Computed values

formula & space group & system & functional & remark & vacuum work function [eV] & lab value \\
\hline
Au$_3$La & - & slab cut parallel to the (0001) plane, ca. 7 Å thick, outermost lanthanum exchanged for silver & DFT (PBEsol) & - & 4.91 & - \\
PtSe2 & - & Sb substituting for Se in a sheet, 4.17% Sb & DFT (PBE) & doubtful & 5.39 & - \\
WGeSi & I4mm, #107 & (100) slab, t$_{film}$ = 9.9 Å & revPBE & - & 4.70 & - \\
nickelous oxide (NiO) & Fm$\bar{3}$m, #225 & (001) slab, t$_{film}$ = 10.2 Å & DFT (PBE) & doubtful & 4.51 & NiO (Fm-3m): work function 6.3 eV (photoemission spectroscopy) \\